[transition-state theory on rev-vdW-DF2//r2SCAN+rVV10 (no better than guessing on published processes)] bare Cu(111) vs. methylated a-SiO2 as a SiOCH model (2.8 nm⁻² Si-CH3, 1.4 nm⁻² OH), initial uptake of bis(cyclopentadienyl)ruthenium after the inhibitor butanethiol (100 Pa; a full layer wherever it stays), p_precursor = 10 Pa (remark: this method missed its lab check on sticking probabilities; first steps on ideal surfaces, not a film's selectivity; one patch of a glass that a learned potential made; the slab may have a lower form; this approach missed its lab check on selectivity; uptake on Cu(111) is rough; uptake on SiOCH may be too low): lg of the substrate-to-substrate uptake rate ratio, Cu(111) divided by SiOCH, T = 150 °C = -30.1, lg of the substrate-to-substrate uptake rate ratio, Cu(111) divided by SiOCH, T = 250 °C = -25.1